Calculated properties

GGA-PBEsol predicts that a P_B center in cubic BAs (charge state +1, 1 unpaired electron) (remark: rough, as its electronic state depends on the k-points) has a d(P–As) for the 3 closest As atoms of 2.32 angstrom, a longitudinal force constant Φ_L(P–As) for the 3 As atoms nearest to P of 7.0 eV/Å², a P–As distance (4th nearest As atom) of 2.33 angstrom and a k_stretch(P–As) for the 4th nearest As of 8.7 eV/Å².